When CsLiZnO2 [I-4m2] is calculated with DFT-r2SCAN, the E_form is -1.68 eV/atom.